{"compound": "RhCl(PF3)2(a) → RhCl(PF3)(a) + PF3(a) on Rh(211) precovered with 7.3 × 10¹⁴ CO/cm²", "system": "1.78 nm² cell", "method": "harmonic transition-state theory on optB88-vdW//rev-vdW-DF2", "remark": "the same calculation in rev-vdW-DF2 missed its lab check on clean surfaces' barriers; may be too fast, as any rise to the separated fragments isn't counted", "log10 of the reactive sticking coefficient at 300 °C, neglecting site blocking by the layer": 0.0}
{"compound": "formation of 2 OH* from H2O2* on Ir(111) at a precoverage of 7.8 CO nm⁻²", "system": "1.03 nm² cell", "method": "harmonic transition-state theory on r2SCAN+rVV10//rev-vdW-DF2", "remark": "the same calculation in rev-vdW-DF2 missed its lab check on clean surfaces' barriers; the layer rearranges into a higher form than its reference, and a lower one may exist; any barrier to entering the layer is left out", "log10 of the reactive sticking coefficient at 300 °C, neglecting site blocking by the layer": 0.0}